First-principles data

| formula | space group | functional | result |
|---|---|---|---|
| Mg2HfSnN4 | P2/m | r2SCAN | E_above_hull 82 meV per atom; cohesive energy per atom 5.03 eV per atom; ρ 7.42 g/cm3; SOC-corrected formation energy -1.005 eV per atom |
| Na2Cu2TeO6 | C2/m, monoclinic | r2SCAN+SOC | Cu orbital moment for magnetization along [−0.14 1 −0.12] 0.026 μ_B; Cu orbital moment for magnetization along [1 0.07 0.82] 0.026 μ_B |